[r2SCAN] Mn3VRh4 (Im-3m): polycrystalline longitudinal sound velocity = 5.476 km/s, shear sound speed (polycrystalline) = 3.085 km/s, elastic Debye temperature θD = 425.1 K
[PET-MAD-S 1.6 (machine-learned potential)] C15 HfW2, constrained to the TaW2 lattice: polycrystalline longitudinal sound velocity = 4.600 km/s, shear sound speed (polycrystalline) = 2.504 km/s, elastic Debye temperature θD = 323.0 K